Calculated properties

r2SCAN gives VTiC2 (P63/mmc) a reflectivity at 450 nm of 44 %, a reflectivity at 550 nm of 54 %, a reflectivity at 633 nm of 59 % and a reflectivity at 650 nm of 59 %. r2SCAN predicts that Al2Ga8Mg (P-1) has a reflectivity at 450 nm of 90 %, a reflectivity at 550 nm of 90 %, a reflectivity at 633 nm of 89 % and a reflectivity at 650 nm of 89 %.